Compound	Space group	Method	Formation energy [eV atom⁻¹]
Ba15PbCu8W8O48	Pm	r²SCAN+U	-2.44
HeNi4P12	Im-3	r2SCAN	-0.30
BaCaMgMoO6	R3	r2SCAN	-2.84
In4GaAs5	Imm2	r²SCAN+rVV10	-0.37
V3N2	R-3c	r2SCAN	-1.15
IrTaO4	C2/c	HSE06	-1.96
Na2GaAlO4	I-4	r2SCAN	-2.42
Tl2CaTe2	R-3m	r²SCAN+rVV10	-0.94
FeIn2SnO6	Ibca	r²SCAN+U	-1.84
NaCa3AlAs2Se2	P2/m	r²SCAN+rVV10	-1.53
Be2Co4Al2O11	C2/c	PBEsol	-1.89
RbLiO	Cmce	r²SCAN+rVV10	-1.57
ThFe2Co2Si2P10	C2/m	r²SCAN+rVV10	-0.60
LaCoSi3	C2/m	r2SCAN	-0.58
Ti5Se4	I4/m	r2SCAN	-1.18
SrThW4Si4C2	P4/mmm	r2SCAN	-0.34
LaBiAl2O6	R3	HSE06	-2.75
Sr23ZnZr4O32	Cm	r2SCAN	-3.10
AcCuSb2	I4/mmm	PBEsol	-0.70
Fe6CoAu2	P4/nmm	r2SCAN	-0.05
Sc2AgZn	Fm-3m	r2SCAN	-0.33
Hf2Te3	P-4m2	rev-vdW-DF2	-0.61
Be2GaSi2N5	P21	r2SCAN	-1.22
CdSb2O4	P42/mbc	r2SCAN	-1.37